Calculated properties

## Sc2TeS in R3m, +1% biaxial strain in the (10-10) plane
r²SCAN results
energy difference ΔE with respect to the unstrained lattice: 2.238 meV per atom
direction-averaged in-plane stress σ_ip (positive for tension): 1.738 GPa

## PbPtH6 in R-3m, #166
B1WC results
calculated direct gap E_g,dir: 3.841 eV

## Al2Co4MoTa in P4/mmm, #123
r2SCAN+SOC results
near-Fermi-level density of states (DOS, window half-width ≈ 0.2 eV): 0.298 states/eV per atom
max. atomic spin moment m_s: 1.242 Bohr magnetons
largest magnitude of the atomic orbital moment μ_L: 0.041 Bohr magnetons

## Cr2ScGe2 in I4/mmm, #139, -1.5% biaxial strain in the (001) plane
GGA-PBEsol results
near-Fermi-level density of states (DOS, window half-width ≈ 0.2 eV): 0.529 states/eV per atom
max. atomic spin moment m_s: 1.768 Bohr magnetons
energy difference ΔE with respect to the unstrained lattice: 4.280 meV per atom
direction-averaged in-plane stress σ_ip (positive for tension): -2.790 GPa